Calculated properties

| Compound | System | Functional | Shortest bond length Co-Si [Å] | Longest bond length Co-Si [Å] | Bond length Co-Si (to the adsorbate) [Å] |
|---|---|---|---|---|---|
| CoSi2(111) (bare, Si-Co-Si termination) | surface Co atom (bonded to 7 Si, and to Si of the adsorbate; 0.5 Å below the adsorbate-free surface's top heavy atom) beside intact adsorbed SiF2, θ = 0.91 nm⁻² | r2SCAN+rVV10 | 2.26 | 2.45 | 2.16 |